Crystal & Symmetry & Case & Functional & DOS within ~0.2 eV of EF [states/eV per atom] \\
\hline
C14 Al2Hf & #194 & (10-10) slab, film 9.0 angstroms in thickness & r2SCAN meta-GGA & 0.425 \\
trigonal intermetallic Li5In4 & #164 & - & DFT-LDA & 0.166 \\